DFT results

formula; case; theory; remark; result
free pair of neutral carbon and iodine atoms; lowest electronic state found, head-on collision, by centre-of-mass energy; scalar-relativistic LDA; not checked against measurements; "minimum interatomic separation R_min in a collision at 1000 eV 0.4358 Å; minimum interatomic separation R_min in a collision at 3000 eV 0.2757 Å"
free pair of neutral hydrogen and ruthenium atoms; lowest electronic state found, head-on collision, by centre-of-mass energy; scalar-relativistic r2SCAN; not checked against measurements; "minimum interatomic separation R_min in a collision at 1 eV 1.109 Å; minimum interatomic separation R_min in a collision at 3 eV 1.037 Å; minimum interatomic separation R_min in a collision at 10 eV 0.892 Å; minimum interatomic separation R_min in a collision at 30 eV 0.714 Å; minimum interatomic separation R_min in a collision at 100 eV 0.513 Å; minimum interatomic separation R_min in a collision at 300 eV 0.3424 Å"
an isolated pair of neutral Na and Y atoms; lowest electronic state found, head-on collision, by centre-of-mass energy; scalar-relativistic Hartree-Fock; not checked against measurements; "minimum interatomic separation R_min in a collision at 1000 eV 0.4819 Å; minimum interatomic separation R_min in a collision at 3000 eV 0.3137 Å"
free pair of neutral neon and indium atoms; lowest electronic state found, head-on collision, by centre-of-mass energy; scalar-relativistic PBE0; not checked against measurements; "minimum interatomic separation R_min in a collision at 1 eV 2.093 Å; minimum interatomic separation R_min in a collision at 3 eV 1.788 Å; minimum interatomic separation R_min in a collision at 10 eV 1.486 Å; minimum interatomic separation R_min in a collision at 30 eV 1.236 Å; minimum interatomic separation R_min in a collision at 100 eV 0.971 Å; minimum interatomic separation R_min in a collision at 300 eV 0.719 Å"
free pair of neutral calcium and tungsten atoms; lowest electronic state found, head-on collision, by centre-of-mass energy; scalar-relativistic LDA; "not checked against measurements; lacks spin-orbit coupling, which matters here"; "minimum interatomic separation R_min in a collision at 1 eV 1.854 Å; minimum interatomic separation R_min in a collision at 3 eV 1.723 Å; minimum interatomic separation R_min in a collision at 10 eV 1.537 Å; minimum interatomic separation R_min in a collision at 30 eV 1.330 Å; minimum interatomic separation R_min in a collision at 100 eV 1.066 Å"
free pair of neutral sodium and lead atoms; lowest electronic state found, head-on collision, by centre-of-mass energy; scalar-relativistic CCSD(T); not checked against measurements; "minimum interatomic separation R_min in a collision at 300 eV 0.792 Å; minimum interatomic separation R_min in a collision at 1000 eV 0.554 Å; minimum interatomic separation R_min in a collision at 3000 eV 0.381 Å"
free pair of neutral bromine and silver atoms; lowest electronic state found, head-on collision, by centre-of-mass energy; scalar-relativistic LDA; not checked against measurements; "minimum interatomic separation R_min in a collision at 1 eV 1.786 Å; minimum interatomic separation R_min in a collision at 3 eV 1.717 Å; minimum interatomic separation R_min in a collision at 10 eV 1.570 Å; minimum interatomic separation R_min in a collision at 30 eV 1.371 Å; minimum interatomic separation R_min in a collision at 100 eV 1.121 Å; minimum interatomic separation R_min in a collision at 300 eV 0.897 Å"
free pair of neutral calcium and selenium atoms; lowest electronic state found, head-on collision, by centre-of-mass energy; scalar-relativistic ωB97M-V; not checked against measurements; "minimum interatomic separation R_min in a collision at 1 eV 1.883 Å; minimum interatomic separation R_min in a collision at 3 eV 1.798 Å; minimum interatomic separation R_min in a collision at 10 eV 1.610 Å; minimum interatomic separation R_min in a collision at 30 eV 1.344 Å; minimum interatomic separation R_min in a collision at 100 eV 1.045 Å; minimum interatomic separation R_min in a collision at 300 eV 0.780 Å"
free pair of neutral fluorine and tellurium atoms; lowest electronic state found, head-on collision, by centre-of-mass energy; scalar-relativistic LDA; not checked against measurements; "minimum interatomic separation R_min in a collision at 1000 eV 0.4858 Å; minimum interatomic separation R_min in a collision at 3000 eV 0.3189 Å"
free pair of neutral iodine and osmium atoms; lowest electronic state found, head-on collision, by centre-of-mass energy; scalar-relativistic MP2; not checked against measurements; "minimum interatomic separation R_min in a collision at 300 eV 1.018 Å; minimum interatomic separation R_min in a collision at 1000 eV 0.761 Å; minimum interatomic separation R_min in a collision at 3000 eV 0.561 Å"
free pair of neutral niobium and barium atoms; lowest electronic state found, head-on collision, by centre-of-mass energy; scalar-relativistic CCSD(T); not checked against measurements; minimum interatomic separation R_min in a collision at 3000 eV 0.511 Å
free pair of neutral cobalt and antimony atoms; lowest electronic state found, head-on collision, by centre-of-mass energy; scalar-relativistic LDA; not checked against measurements; "minimum interatomic separation R_min in a collision at 1 eV 1.740 Å; minimum interatomic separation R_min in a collision at 3 eV 1.674 Å; minimum interatomic separation R_min in a collision at 10 eV 1.532 Å; minimum interatomic separation R_min in a collision at 30 eV 1.341 Å; minimum interatomic separation R_min in a collision at 100 eV 1.091 Å; minimum interatomic separation R_min in a collision at 300 eV 0.856 Å"
an isolated pair of neutral B and Ag atoms; lowest electronic state found, head-on collision, by centre-of-mass energy; scalar-relativistic r2SCAN; not checked against measurements; "minimum interatomic separation R_min in a collision at 1000 eV 0.388 Å; minimum interatomic separation R_min in a collision at 3000 eV 0.247 Å"
free pair of neutral beryllium and niobium atoms; lowest electronic state found, head-on collision, by centre-of-mass energy; scalar-relativistic r2SCAN; not checked against measurements; "minimum interatomic separation R_min in a collision at 1 eV 1.728 Å; minimum interatomic separation R_min in a collision at 3 eV 1.564 Å; minimum interatomic separation R_min in a collision at 10 eV 1.267 Å; minimum interatomic separation R_min in a collision at 30 eV 1.019 Å; minimum interatomic separation R_min in a collision at 100 eV 0.766 Å; minimum interatomic separation R_min in a collision at 300 eV 0.544 Å"
an isolated pair of neutral H and W atoms; lowest electronic state found, head-on collision, by centre-of-mass energy; scalar-relativistic ωB97M-V; "not checked against measurements; lacks spin-orbit coupling, which matters here"; "minimum interatomic separation R_min in a collision at 1 eV 1.197 Å; minimum interatomic separation R_min in a collision at 3 eV 1.121 Å; minimum interatomic separation R_min in a collision at 10 eV 0.960 Å; minimum interatomic separation R_min in a collision at 30 eV 0.763 Å; minimum interatomic separation R_min in a collision at 100 eV 0.544 Å"
free pair of neutral germanium and lead atoms; lowest electronic state found, head-on collision, by centre-of-mass energy; scalar-relativistic LDA; "not checked against measurements; lacks spin-orbit coupling, which matters here"; "minimum interatomic separation R_min in a collision at 1 eV 1.876 Å; minimum interatomic separation R_min in a collision at 3 eV 1.790 Å; minimum interatomic separation R_min in a collision at 10 eV 1.625 Å; minimum interatomic separation R_min in a collision at 30 eV 1.416 Å; minimum interatomic separation R_min in a collision at 100 eV 1.160 Å"
free pair of neutral gold and thallium atoms; lowest electronic state found, head-on collision, by centre-of-mass energy; scalar-relativistic r2SCAN; "not checked against measurements; lacks spin-orbit coupling, which matters here"; "minimum interatomic separation R_min in a collision at 1 eV 2.033 Å; minimum interatomic separation R_min in a collision at 3 eV 1.955 Å; minimum interatomic separation R_min in a collision at 10 eV 1.797 Å; minimum interatomic separation R_min in a collision at 30 eV 1.590 Å; minimum interatomic separation R_min in a collision at 100 eV 1.316 Å"
free pair of neutral boron and sulfur atoms; lowest electronic state found, head-on collision, by centre-of-mass energy; scalar-relativistic LDA; not checked against measurements; "minimum interatomic separation R_min in a collision at 1 eV 1.188 Å; minimum interatomic separation R_min in a collision at 3 eV 1.154 Å; minimum interatomic separation R_min in a collision at 10 eV 1.067 Å; minimum interatomic separation R_min in a collision at 30 eV 0.920 Å; minimum interatomic separation R_min in a collision at 100 eV 0.673 Å; minimum interatomic separation R_min in a collision at 300 eV 0.4584 Å"
an isolated pair of neutral Mo and Sn atoms; lowest electronic state found, head-on collision, by centre-of-mass energy; scalar-relativistic r2SCAN; not checked against measurements; "minimum interatomic separation R_min in a collision at 1 eV 2.061 Å; minimum interatomic separation R_min in a collision at 3 eV 1.947 Å; minimum interatomic separation R_min in a collision at 10 eV 1.747 Å; minimum interatomic separation R_min in a collision at 30 eV 1.513 Å; minimum interatomic separation R_min in a collision at 100 eV 1.213 Å; minimum interatomic separation R_min in a collision at 300 eV 0.946 Å"
free pair of neutral lithium and zinc atoms; lowest electronic state found, head-on collision, by centre-of-mass energy; scalar-relativistic r2SCAN; not checked against measurements; "minimum interatomic separation R_min in a collision at 1 eV 1.901 Å; minimum interatomic separation R_min in a collision at 3 eV 1.566 Å; minimum interatomic separation R_min in a collision at 10 eV 1.182 Å; minimum interatomic separation R_min in a collision at 30 eV 0.887 Å; minimum interatomic separation R_min in a collision at 100 eV 0.636 Å; minimum interatomic separation R_min in a collision at 300 eV 0.4325 Å"
free pair of neutral strontium and palladium atoms; lowest electronic state found, head-on collision, by centre-of-mass energy; scalar-relativistic LDA; not checked against measurements; "minimum interatomic separation R_min in a collision at 1 eV 1.787 Å; minimum interatomic separation R_min in a collision at 3 eV 1.716 Å; minimum interatomic separation R_min in a collision at 10 eV 1.569 Å; minimum interatomic separation R_min in a collision at 30 eV 1.376 Å; minimum interatomic separation R_min in a collision at 100 eV 1.130 Å; minimum interatomic separation R_min in a collision at 300 eV 0.908 Å"
free pair of neutral boron and krypton atoms; lowest electronic state found, head-on collision, by centre-of-mass energy; scalar-relativistic PBE0; not checked against measurements; "minimum interatomic separation R_min in a collision at 1000 eV 0.3645 Å; minimum interatomic separation R_min in a collision at 3000 eV 0.2177 Å"
free pair of neutral hydrogen and calcium atoms; lowest electronic state found, head-on collision, by centre-of-mass energy; scalar-relativistic ωB97M-V; not checked against measurements; "minimum interatomic separation R_min in a collision at 1000 eV 0.1343 Å; minimum interatomic separation R_min in a collision at 3000 eV 0.0637 Å"
free pair of neutral scandium and molybdenum atoms; lowest electronic state found, head-on collision, by centre-of-mass energy; scalar-relativistic CCSD(T); "not checked against measurements; less sure, as one determinant describes the pair poorly"; "minimum interatomic separation R_min in a collision at 1 eV 1.726 Å; minimum interatomic separation R_min in a collision at 3 eV 1.630 Å"